Computed values

compound  space group  system  theory  remark  lowest optical phonon at the zone centre (negative if imaginary) [cm⁻¹]
MoCr4Mg  F-43m  -  GGA-PBEsol  -  199.5
KLiZnTe2  I-4m2, No. 119  -  LDA  -  73.20
Hg5SnSe4Te2  Pmm2, No. 25  -  PET-MAD-S 1.6 (machine-learned potential)  -  -142.9
Cr6AlP  Pm-3, No. 200  -  GGA-PBEsol  -  192.7
CsCl-type RuGa  -  +0.75% biaxial strain in the (001) plane  optB88-vdW  -  205.4
HgF (mercurous fluoride)  I4/mmm, No. 139  at 1.5 GPa  optPBE-vdW  -  42.38
TaMo15  Pm-3m, No. 221  -  HSE  -  137.1
NaLi2LaBi2  P-3m1, No. 164  -  PET-OMAD-S (machine-learned potential)  -  59.78
RuPd2NiSi4  Pm, No. 6  -  MACE-MPA-0 (machine-learned potential)  -  99.16
Re13Fe3  Amm2  -  MACE-MPA-0 (machine-learned potential)  -  37.68
Ti4Fe5Ga  P4/mmm, No. 123  -  PET-OMat-S (machine-learned potential)  -  74.10
Ga6AsSb5  R3, No. 146  -  PET-OMAD-S (machine-learned potential)  -  42.28
CoCu  P-3m1, No. 164  -  r²SCAN  -  17.31
Ti4CrC2N3  I4mm  -  MACE-MPA-0 (machine-learned potential)  not the ground state  135.7
Co2Al  P63/mmc, No. 194  -  MACE-MPA-0 (machine-learned potential)  -  -153.5
RePdO4  P21/c  -  SevenNet-l3i5 (machine-learned potential)  -  65.32
TiTa3Co8  P3m1, No. 156  -  PET-OMat-S (machine-learned potential)  -  45.42
CuAgCdSiSe2Te2  P1  -  PET-MAD-S 1.6 (machine-learned potential)  -  36.87
SrMg2Sb2O8  R-3  -  MACE-MPA-0 (machine-learned potential)  -  -77.81
LaHfAgN  Cmcm, No. 63  -  SevenNet-l3i5 (machine-learned potential)  -  36.80
TaCo7  Fm-3m  -  PET-OMat-S (machine-learned potential)  -  80.68
Os8Al  I4/mmm  -  PET-OMat-S (machine-learned potential)  -  -144.5
Ag8Ge  I4/mmm, No. 139  -  GGA-PBEsol  -  80.12
Er3GaO  Pm-3m  -  MACE-MPA-0 (machine-learned potential)  -  89.98